Computed values

A (100) slab of Cu2InSn (Pmmn) (8.2 Å film) was studied in r2SCAN meta-GGA, where its electron work function equals 4.49 eV.
A (100) slab of Cs2AuH5 (I4mm) (15.5 Å film) was studied in SevenNet-l3i5 (machine-learned potential), where its γ_surf equals 0.15 J m⁻².
Within rVV10, a neutral Te vacancy (3-fold site) in GeBiTe3 (P-1) (30-atom cell, from the pure elements) is found to have a formation enthalpy of 0.62 eV.
Hf on the Sr site in SrAgCu2Sb2 (P-3m1) (1 in 4) was studied in r2SCAN+D3(BJ)+SOC (remark: doubtful: it includes the strain energy of another functional's geometry), where its energy of substitution equals 1.85 eV.